Simulation summary

Formula, Space group, Case, Functional, Remark, IP [eV]
BaTiS4, C2/c, "(001) surface plane, film thickness 8.3 Å", DFT-HSE06, -, 5.73
CdHg2Te3, I-4m2, "(100) surface plane, film thickness 9.2 Å", DFT-HSE06, -, 5.50
ordered Ga0.25Al0.75P0.5Sb0.5, Cm, "(010) surface plane, film thickness 6.2 Å", AM05, -, 5.04
GaSe2, P-1, "2D form, 1L", TPSS, -, 4.66
CdSnO2, P21/m, "(100) surface plane, film thickness 11.9 Å", DFT-HSE06, -, 4.67
CsAuC2, P4/mmm, "(110) surface, 10.0 Å film", DFT-HSE06, -, 5.06
BaAgP, P63/mmc, "(11-20) surface plane, film thickness 4.4 Å", r2SCAN+SOC, -, 3.18
Mo3Re2S10, Cm, "sheet, 1 layer", HSE06+D3(BJ), -, 4.83
BaHfAs2, P63/mmc, "(11-20) surface plane, film thickness 4.0 Å", DFT-HSE06, -, 4.25
KCN (potassium cyanide), Pmmn, "(001) surface plane, film thickness 5.3 Å", MVS, -, 6.64
BaZn2Sb2, P-3m1, "(11-20) surface plane, film thickness 6.8 Å", DFT-HSE06, -, 3.77
ordered K0.5Na0.5GeAs, -, "slab cut parallel to the (11-20) plane, ≈8 Å thick, Na → In substitution at the outermost Na sites", DFT-HSE06, -, 3.55
WSTe, -, "neutral S vacancy in a sheet, 36-atom cell", DFT (LDA), -, 5.23
In2SeS, Pmn21, "sheet, 2 layers", r2SCAN+D3(BJ)-ATM+SOC, -, 6.09
TlHClBr, Cm, "(010) surface, 12.5 Å film", HLE17, -, 7.22
AgZn2BO4, I-42m, "(100) surface, 11.8 Å film", DFT-PBEsol, -, 6.52
SrAu2SiSe4, I222, "(010) surface plane, film thickness 7.7 Å", HISS, -, 6.40
NaCdAs, Pnma, "(001) surface, 16.0 Å film", DFT-r2SCAN, -, 3.33
VSe2 (vanadium diselenide), -, 2D form, DFT-r2SCAN, -, 5.93
BiAsSe, Pnma, "(110) surface plane, film thickness 5.2 Å", mBEEF, -, 4.63
ordered Rb0.5Na0.5HgBr3, R-3, "(11-20) surface plane, film thickness 14.2 Å", PBEsol+D3, "doubtful: the cells may differ in a second way, such as a distortion that only some of them made, so their differences needn't come from the stated change", 6.79
Li3TaO4 (lithium orthotantalate), C2/m, "(010) surface plane, film thickness 7.6 Å", HISS+SOC, -, 8.57
BaZrN2, P4/nmm, "(100) surface plane, film thickness 8.3 Å", DFT (LDA), -, 3.15
K2S2O5, P21/m, "(010) surface plane, film thickness 9.2 Å", DFT-PBEsol, -, 5.72
Cs2K2OsO4, C2/m, "(010) surface plane, film thickness 12.8 Å", r2SCAN+D3(BJ), -, 2.36
ordered Si0.5Ge0.5, P4122, "(001) surface plane, 4.2-Å-thick slab passivated with hydrogen", DFT-HSE06, -, 6.02
ilmenite-type magnesium metagermanate, -, "(10-11) surface plane, film thickness 12.3 Å", DFT-PBEsol, -, 5.96
BeZn3Te4, I-42m, "(100) surface plane, film thickness 8.9 Å", HISS, -, 6.17
ordered In0.25Ga0.75Te0.25Se0.75, Cm, "2D form, 1L", HSE06+D3, doubtful, 5.82
LaCN2F, P21/m, "(110) surface, 6.3 Å film", rev-vdW-DF2, "doubtful: the cells may differ in a second way, such as a distortion that only some of them made, so their differences needn't come from the stated change", 5.68
perovskite-type cadmium metagermanate, -, "(100) surface plane, film thickness 10.6 Å", r2SCAN+D3(BJ)-ATM, -, 6.31
NaSO4, P-1, "(001) surface, 17.3 Å film", DFT (LDA), -, 7.17